{"compound": "Ag4ZnGa7", "space_group": "P-3m1", "method": "r²SCAN", "ħω_p (intraband, unscreened) [eV]": 7.50, "smallest principal Drude plasma energy ħω_p [eV]": 5.66, "lowest plasmon energy ħω_pl [eV]": 12.17, "localized surface plasmon resonance quality factor −ε1/ε2 at 633 nm": 1.2, "solar absorptance at zero transmittance [%]": 17, "luminous transmittance T_lum for a 10 nm thin film [%]": 15}
{"compound": "La₃Cu₉Zn₂", "space_group": "Immm", "method": "r²SCAN", "ħω_p (intraband, unscreened) [eV]": 3.78, "smallest principal Drude plasma energy ħω_p [eV]": 3.27, "lowest plasmon energy ħω_pl [eV]": 12.46, "localized surface plasmon resonance quality factor −ε1/ε2 at 633 nm": 0.54, "solar absorptance at zero transmittance [%]": 34, "luminous transmittance T_lum for a 10 nm thin film [%]": 29}
{"compound": "YAg6Al2", "space_group": "P4/mmm", "method": "r²SCAN", "ħω_p (intraband, unscreened) [eV]": 5.45, "smallest principal Drude plasma energy ħω_p [eV]": 5.33, "lowest plasmon energy ħω_pl [eV]": 8.34, "localized surface plasmon resonance quality factor −ε1/ε2 at 633 nm": 1.3, "solar absorptance at zero transmittance [%]": 26, "luminous transmittance T_lum for a 10 nm thin film [%]": 40}
{"compound": "LaAuAl₃", "space_group": "I4mm", "method": "r²SCAN", "ħω_p (intraband, unscreened) [eV]": 4.16, "smallest principal Drude plasma energy ħω_p [eV]": 3.95, "lowest plasmon energy ħω_pl [eV]": 13.23, "localized surface plasmon resonance quality factor −ε1/ε2 at 633 nm": 0.15, "solar absorptance at zero transmittance [%]": 41, "luminous transmittance T_lum for a 10 nm thin film [%]": 20}
{"compound": "Y₂Ni₃Ge", "space_group": "R3̄m", "method": "r²SCAN", "ħω_p (intraband, unscreened) [eV]": 4.35, "smallest principal Drude plasma energy ħω_p [eV]": 3.78, "lowest plasmon energy ħω_pl [eV]": 15.69, "localized surface plasmon resonance quality factor −ε1/ε2 at 633 nm": 0.37, "solar absorptance at zero transmittance [%]": 39, "luminous transmittance T_lum for a 10 nm thin film [%]": 33}
{"compound": "Mg₁₄NiCu", "space_group": "Amm2", "method": "r²SCAN", "ħω_p (intraband, unscreened) [eV]": 5.59, "smallest principal Drude plasma energy ħω_p [eV]": 5.34, "lowest plasmon energy ħω_pl [eV]": 11.20, "localized surface plasmon resonance quality factor −ε1/ε2 at 633 nm": 1.8, "solar absorptance at zero transmittance [%]": 17, "luminous transmittance T_lum for a 10 nm thin film [%]": 19}
{"compound": "La₂MgPt₄Sb₃", "space_group": "P4̄m2", "method": "r²SCAN", "ħω_p (intraband, unscreened) [eV]": 3.74, "smallest principal Drude plasma energy ħω_p [eV]": 3.39, "lowest plasmon energy ħω_pl [eV]": 13.50, "solar absorptance at zero transmittance [%]": 49, "luminous transmittance T_lum for a 10 nm thin film [%]": 33, "spectral width of the hyperbolic regime [eV]": 0.00}
{"compound": "TiBiSb", "space_group": "Fmmm", "method": "r²SCAN", "ħω_p (intraband, unscreened) [eV]": 1.91, "smallest principal Drude plasma energy ħω_p [eV]": 1.73, "lowest plasmon energy ħω_pl [eV]": 16.96, "solar absorptance at zero transmittance [%]": 42, "luminous transmittance T_lum for a 10 nm thin film [%]": 14, "spectral width of the hyperbolic regime [eV]": 0.00}
{"compound": "HfPdPt₆", "space_group": "P4/mmm", "method": "r²SCAN", "ħω_p (intraband, unscreened) [eV]": 5.28, "smallest principal Drude plasma energy ħω_p [eV]": 5.02, "solar absorptance at zero transmittance [%]": 34, "luminous transmittance T_lum for a 10 nm thin film [%]": 14, "spectral width of the hyperbolic regime [eV]": 0.00, "average interband dielectric loss factor ε″ over the 800–2500 nm band": 55}
{"compound": "YTiCo₂", "space_group": "P4/mmm", "method": "r²SCAN", "ħω_p (intraband, unscreened) [eV]": 3.40, "smallest principal Drude plasma energy ħω_p [eV]": 2.86, "lowest plasmon energy ħω_pl [eV]": 13.97, "solar absorptance at zero transmittance [%]": 46, "luminous transmittance T_lum for a 10 nm thin film [%]": 19, "spectral width of the hyperbolic regime [eV]": 0.00}
{"compound": "HfMo2Be9", "space_group": "R-3m", "method": "r²SCAN", "ħω_p (intraband, unscreened) [eV]": 2.21, "smallest principal Drude plasma energy ħω_p [eV]": 2.14, "lowest plasmon energy ħω_pl [eV]": 20.49, "solar absorptance at zero transmittance [%]": 40, "luminous transmittance T_lum for a 10 nm thin film [%]": 16, "spectral width of the hyperbolic regime [eV]": 0.00}
{"compound": "HfNbAg₂Ge₄", "space_group": "P4mm", "method": "r²SCAN", "ħω_p (intraband, unscreened) [eV]": 3.26, "smallest principal Drude plasma energy ħω_p [eV]": 2.22, "lowest plasmon energy ħω_pl [eV]": 16.92, "solar absorptance at zero transmittance [%]": 41, "luminous transmittance T_lum for a 10 nm thin film [%]": 16, "spectral width of the hyperbolic regime [eV]": 0.00}
{"compound": "NbWMo2B4", "space_group": "Amm2", "method": "r²SCAN", "ħω_p (intraband, unscreened) [eV]": 5.60, "smallest principal Drude plasma energy ħω_p [eV]": 5.46, "localized surface plasmon resonance quality factor −ε1/ε2 at 633 nm": 0.19, "solar absorptance at zero transmittance [%]": 37, "luminous transmittance T_lum for a 10 nm thin film [%]": 25, "spectral width of the hyperbolic regime [eV]": 0.00}
{"compound": "CaIn₃Ga", "space_group": "C2/m", "method": "r²SCAN", "ħω_p (intraband, unscreened) [eV]": 5.11, "smallest principal Drude plasma energy ħω_p [eV]": 3.49, "lowest plasmon energy ħω_pl [eV]": 11.55, "localized surface plasmon resonance quality factor −ε1/ε2 at 633 nm": 0.75, "solar absorptance at zero transmittance [%]": 25, "luminous transmittance T_lum for a 10 nm thin film [%]": 16}
{"compound": "ZnGaAl", "space_group": "Amm2", "method": "r²SCAN", "ħω_p (intraband, unscreened) [eV]": 10.02, "smallest principal Drude plasma energy ħω_p [eV]": 8.90, "lowest plasmon energy ħω_pl [eV]": 14.19, "localized surface plasmon resonance quality factor −ε1/ε2 at 633 nm": 0.92, "solar absorptance at zero transmittance [%]": 15, "luminous transmittance T_lum for a 10 nm thin film [%]": 7}
{"compound": "Nb₃Ru₃Ir₂", "space_group": "Pmmm", "method": "r²SCAN", "ħω_p (intraband, unscreened) [eV]": 5.07, "smallest principal Drude plasma energy ħω_p [eV]": 4.22, "lowest plasmon energy ħω_pl [eV]": 12.70, "solar absorptance at zero transmittance [%]": 36, "luminous transmittance T_lum for a 10 nm thin film [%]": 12, "spectral width of the hyperbolic regime [eV]": 0.00}